Computed values

Compound  Space group  Method  Result
Ce2 N6 Np1 U1  P2$_{1}$/c, No. 14  r2SCAN  average Bader charge of Ce 1.98 e; average Bader charge of U 2.49 e; average Bader charge of Np 2.33 e; average Bader charge of N -1.46 e
Li3 Mg2 O6 Ta1  C2/m, No. 12  r2SCAN  average Bader charge of Li 0.90 e; average Bader charge of Mg 1.75 e; average Bader charge of Ta 2.95 e; average Bader charge of O -1.53 e